Simulation summary

interstitial H in amorphous In-Ga-Zn oxide (In:Ga:Zn = 5:1:6) (162-atom sample no. 4) was studied in HISS (remark: a learned potential made the glass; the activation energy is too high, to judge by measurements), where its percolation barrier for migration, referenced to the deepest site, charge +1 equals 1.16 eV.